First-principles data

V8Ru (I4/mmm), Nb substituting for V (next to 2 Ru and 6 V), 1 in 24 by GGA-PBEsol → substitutional energy 0.35 eV
monoclinic MoReS3Te (Pm), Bi_Mo (3-fold site), on 1 of 4 sublattice sites by r2SCAN+rVV10 → substitutional energy 4.07 eV
Na4MgGe2Se6 (C2), Li substituting for Na (site 4 of 4), 1 in 8 by MACE-MPA-0+D3(BJ) (machine-learned potential) → substitutional energy 0.07 eV
hexagonal Li2Sb (P-62c), As_Sb (11-fold site), on 1 of 12 sublattice sites by r²SCAN → substitutional energy -0.20 eV
tetragonal NbMnRh6 (P4/mmm), W_Nb, on 1 of 4 sublattice sites by r²SCAN → substitutional energy 0.93 eV
Rb2KCoH6 (Fm-3m), Sr substituting for Rb, 1 in 8 by HSE (remark: doubtful: it includes the strain energy of another functional's geometry) → substitutional energy 0.52 eV
orthorhombic Ta3MoS6Se2 (Imm2), Sb_S (site 2 of 3), on 1 of 12 sublattice sites by rVV10 → substitutional energy 2.62 eV
triclinic Na2ZrGe2O7 (P-1), F_O (site 4 of 7), on 1 of 14 sublattice sites by r²SCAN → substitutional energy 0.72 eV